DFT results

tetragonal Pt₂Si | rev-vdW-DF2 | mean density of states in a window of roughly ±0.4 eV centred on E_F 0.276 states/eV per atom
trigonal Pd₂Si (palladium silicide) (P31m), Pt_{Pd} center (4-fold site), site fraction 1/18 | DFT-PBEsol | mean density of states in a window of roughly ±0.4 eV centred on E_F 0.223 states/eV per atom
tetragonal Pd₉ZnBi₂ intermetallic (P4/mmm), Cd_{Pd} center (site 4 of 4), 5.56% Cd-doped | DFT (r2SCAN) | mean density of states in a window of roughly ±0.4 eV centred on E_F 0.372 states/eV per atom
CaRu2Ga3 (Cmcm), Au substituting for Ru, 1 in 8 | hybrid DFT (HSE06) | mean density of states in a window of roughly ±0.4 eV centred on E_F 0.395 states/eV per atom
beta-Nb2C (P-31m) | optPBE-vdW | mean density of states in a window of roughly ±0.4 eV centred on E_F 0.507 states/eV per atom
tetragonal Pd₆ZnBi intermetallic (P4/mmm), Pb_{Bi} center, site fraction 1/4 | hybrid DFT (HSE06) | mean density of states in a window of roughly ±0.4 eV centred on E_F 0.500 states/eV per atom
rhombohedral Hf₃Ti₄C₇ (hafnium titanium carbide) (R3̄m), Ta_{Hf} center (site 2 of 2), 16.7% Ta-doped | r²SCAN+SOC | mean density of states in a window of roughly ±0.4 eV centred on E_F 0.163 states/eV per atom
monoclinic Mn₂Pd₃Ag₆ intermetallic (C2/m) | DFT-PBEsol | mean density of states in a window of roughly ±0.4 eV centred on E_F 0.399 states/eV per atom | spin polarisation in the vicinity of the Fermi level -27.85 % | largest on-site spin moment 4.059 μ_B
cubic Sc₃Ru₃ZnGa₈ intermetallic (Pm3̄m), dopants far apart | DFT (r2SCAN) | mean density of states in a window of roughly ±0.4 eV centred on E_F 0.381 states/eV per atom
A15 Nb₃Pt (Pm3̄n), Be_{Pt} center, site fraction 1/8 | hybrid DFT (HSE06) | mean density of states in a window of roughly ±0.4 eV centred on E_F 0.702 states/eV per atom
hexagonal FeCo₉ intermetallic (P6̄m2) | AM05 | mean density of states in a window of roughly ±0.4 eV centred on E_F 1.136 states/eV per atom | spin polarisation in the vicinity of the Fermi level -35.01 % | largest on-site spin moment 2.200 μ_B
hexagonal Ta₂RhAl₃ intermetallic (P6₃/mmc) | DFT (LDA) | mean density of states in a window of roughly ±0.4 eV centred on E_F 0.604 states/eV per atom